DFT results

compound & symmetry & system & functional & remark & result \\
\hline
Rh$_{2}$NbMo$_{5}$ & P$\bar{4}$m2, #115 & - & r2SCAN+SOC & - & N(E) within ~0.2 eV of E$_{F}$ 1.167 states/eV per atom \\
AgZrBa & P4/nmm, #129 & - & r2SCAN & - & N(E) within ~0.2 eV of E$_{F}$ 1.357 states/eV per atom; intraband plasma frequency ω$_{p}$ (isotropic average) 2.558 eV; intraband plasma frequency ω$_{p}$ (E ∥ ab) 2.945 eV; direction-averaged ρλ 18.81 10⁻¹⁶ Ω m²; bulk resistivity × MFP, basal plane 14.82 10⁻¹⁶ Ω m²; out-of-plane (c-axis) ρλ product 40.72 10⁻¹⁶ Ω m² \\
indium monotelluride-II & - & biaxial ε$_{∥}$ = +1.2%, (111) plane & HSE06 & doubtful: the k-mesh, or the interpolation on it, may be too coarse & N(E) within ~0.2 eV of E$_{F}$ 0.460 states/eV per atom; average Fermi velocity 9.756 10⁵ m/s; half-trace of the in-plane stress tensor (compression negative) 0.599 GPa \\
Cu$_{2}$Ni$_{3}$La & P6/mmm, #191 & biaxial ε$_{∥}$ = +1.2%, (0001) plane & HISS & - & N(E) within ~0.2 eV of E$_{F}$ 0.284 states/eV per atom; E$_{strained}$ − E$_{unstrained}$ 3.083 meV/atom; half-trace of the in-plane stress tensor (compression negative) 2.785 GPa \\
CrHf$_{2}$N & P6$_{3}$/mmc, #194 & - & r2SCAN+SOC & not the ground state & N(E) within ~0.2 eV of E$_{F}$ 0.595 states/eV per atom; highest spin moment of any atom 3.058 Bohr magnetons; magnitude of the largest atomic orbital magnetic moment 0.041 Bohr magnetons \\
HfZrSe3Te & P3m1 & +2% biaxial strain in the (0001) plane, other dimensions held & rVV10 & - & N(E) within ~0.2 eV of E$_{F}$ 0.167 states/eV per atom; E$_{strained}$ − E$_{unstrained}$ 7.292 meV/atom; half-trace of the in-plane stress tensor (compression negative) 2.139 GPa \\
Cu$_{6}$AgGe & P$\bar{6}$m2, #187 & - & r2SCAN-L & - & N(E) within ~0.2 eV of E$_{F}$ 0.294 states/eV per atom \\
GaMn$_{2}$Ti & Fm$\bar{3}$m, #225 & biaxial ε$_{∥}$ = -2.4%, (001) plane & MGGAC & doubtful & N(E) within ~0.2 eV of E$_{F}$ 0.711 states/eV per atom; average Fermi velocity 4.089 10⁵ m/s; spin polarization near E$_{F}$ -29.78 %; highest spin moment of any atom 3.322 Bohr magnetons \\
Ti2TaAl3 & Cmmm & - & WC & - & N(E) within ~0.2 eV of E$_{F}$ 0.685 states/eV per atom \\
Ru$_{2}$Mo & C2/c, #15 & - & AM05 & - & N(E) within ~0.2 eV of E$_{F}$ 0.827 states/eV per atom \\
Zn$_{2}$Pt$_{6}$N & P4/mmm, #123 & - & r2SCAN & - & N(E) within ~0.2 eV of E$_{F}$ 0.484 states/eV per atom \\
CuLi$_{2}$ & P4/mmm, #123 & using the Ag$_{2}$Cu cell parameters & r2SCAN+SOC & - & N(E) within ~0.2 eV of E$_{F}$ 0.358 states/eV per atom \\
Al2B2P3As & P3m1 & - & PBEsol & - & N(E) within ~0.2 eV of E$_{F}$ 0.086 states/eV per atom \\
NbHfWO$_{6}$ & P312, #149 & using the WHfTiO$_{6}$ cell parameters & PBEsol+SOC & - & N(E) within ~0.2 eV of E$_{F}$ 0.738 states/eV per atom \\
BaAu2SnS2Se2 & C2 & on the lattice of BaAg2SnS2Se2 & LDA & - & N(E) within ~0.2 eV of E$_{F}$ 0.024 states/eV per atom \\
WAlCN & P3m1, #156 & - & LDA & - & N(E) within ~0.2 eV of E$_{F}$ 0.247 states/eV per atom; average Fermi velocity 3.885 10⁵ m/s \\
ZnPd$_{5}$V & P4/mmm, #123 & - & HSE06 & - & N(E) within ~0.2 eV of E$_{F}$ 0.210 states/eV per atom; G$_{VRH}$ 72.05 GPa; polycrystalline Young's modulus (Hill) 187.4 GPa; C$_{11}$ 246.9 GPa; C$_{12}$ 113.0 GPa; C$_{13}$ 126.1 GPa \\
β-tin & - & uniaxial strain ∥ [100]: -3.6% & optB86b-vdW & - & N(E) within ~0.2 eV of E$_{F}$ 0.487 states/eV per atom; average Fermi velocity 12.64 10⁵ m/s; intraband plasma frequency ω$_{p}$ (isotropic average) 9.265 eV; direction-averaged ρλ 8.023 10⁻¹⁶ Ω m²; σ (uniaxial, tension positive) -0.304 GPa \\
ZnTi$_{2}$ & P6$_{3}$/mmc, #194 & using the Ti$_{2}$Al cell parameters & LDA & - & N(E) within ~0.2 eV of E$_{F}$ 1.703 states/eV per atom; highest spin moment of any atom 0.000 Bohr magnetons \\
AlMnMo & I4mm, #107 & - & LDA & - & N(E) within ~0.2 eV of E$_{F}$ 0.446 states/eV per atom; average Fermi velocity 3.541 10⁵ m/s \\
Cu$_{2}$WV & Cmmm, #65 & - & WC & - & N(E) within ~0.2 eV of E$_{F}$ 1.128 states/eV per atom; average Fermi velocity 3.188 10⁵ m/s \\
Al$_{6}$AgBa & P4/mmm, #123 & - & r2SCAN+SOC & - & N(E) within ~0.2 eV of E$_{F}$ 0.276 states/eV per atom \\
RhCaSi$_{3}$ & I4mm, #107 & using the CaRhGe$_{3}$ cell parameters & optB88-vdW & - & N(E) within ~0.2 eV of E$_{F}$ 0.394 states/eV per atom \\
CuBaAs$_{2}$ & Cmcm, #63 & biaxial ε$_{∥}$ = -1.5%, (001) plane & LDA & - & N(E) within ~0.2 eV of E$_{F}$ 0.350 states/eV per atom \\
Pd$_{2}$LaMg & R$\bar{3}$m, #166 & - & r2SCAN & - & N(E) within ~0.2 eV of E$_{F}$ 0.422 states/eV per atom; average Fermi velocity 5.489 10⁵ m/s; intraband plasma frequency ω$_{p}$ (isotropic average) 4.285 eV; intraband plasma frequency ω$_{p}$ (E ∥ ab) 4.781 eV; direction-averaged ρλ 17.98 10⁻¹⁶ Ω m²; bulk resistivity × MFP, basal plane 14.71 10⁻¹⁶ Ω m² \\
D0a Ni$_{3}$Nb & - & biaxial ε$_{∥}$ = +1.6%, (010) plane & r2SCAN & - & N(E) within ~0.2 eV of E$_{F}$ 0.625 states/eV per atom; E$_{strained}$ − E$_{unstrained}$ 7.871 meV/atom; half-trace of the in-plane stress tensor (compression negative) 6.432 GPa \\
Ru$_{2}$ScGeP & I4mm, #107 & - & PBEsol & - & N(E) within ~0.2 eV of E$_{F}$ 0.352 states/eV per atom; G$_{VRH}$ 76.92 GPa; polycrystalline Young's modulus (Hill) 202.0 GPa; C$_{11}$ 294.5 GPa; C$_{12}$ 141.0 GPa; C$_{13}$ 116.6 GPa \\
silver indium selenide (AgInSe$_{2}$) & R$\bar{3}$m, #166 & biaxial ε$_{∥}$ = +0.75%, (11$\bar{2}$0) plane & r2SCAN & - & N(E) within ~0.2 eV of E$_{F}$ 0.217 states/eV per atom; average Fermi velocity 3.414 10⁵ m/s; E$_{strained}$ − E$_{unstrained}$ 0.843 meV/atom; half-trace of the in-plane stress tensor (compression negative) 0.795 GPa \\
BaZn$_{2}$GeAl & I4mm, #107 & - & PBEsol & - & N(E) within ~0.2 eV of E$_{F}$ 0.325 states/eV per atom; G$_{VRH}$ 38.04 GPa; polycrystalline Young's modulus (Hill) 93.69 GPa; C$_{11}$ 99.88 GPa; C$_{12}$ 26.14 GPa; C$_{13}$ 44.62 GPa \\
AuCa$_{2}$ & Cmce, #64 & uniaxial strain ∥ [100]: +0.5% & LDA & - & N(E) within ~0.2 eV of E$_{F}$ 0.802 states/eV per atom \\
AlLa$_{3}$O & Pm$\bar{3}$m, #221 & +2.25% [110]/[001] shear strain & LDA+SOC & - & N(E) within ~0.2 eV of E$_{F}$ 0.660 states/eV per atom \\
HfNbNi & Ima2 & - & HSE06 & - & N(E) within ~0.2 eV of E$_{F}$ 0.758 states/eV per atom \\